DFT results

crystal, system, functional, remark, frequency of the highest harmonic H mode [cm^-1], net charge on H by Bader partitioning [e]
H_i in a-InGaZnO4, "charge -1, with H bonded to Ga at 1.54 Å, and 2.46 Å from the nearest O", r²SCAN, a learned potential made the glass; this method's wavenumbers just missed their lab check, 1984, -0.38